| formula | symmetry | case | method | remark | ω_max(Γ) [1/cm] |
|---|---|---|---|---|---|
| δ′-dititanium nitride | - | - | PET-OMat-S (machine-learned potential) | without LO-TO splitting | 615 |
| WC-type niobium nitride | P-6m2 | +2% equibiaxial strain in (11-20) | PBEsol | without LO-TO splitting | 507 |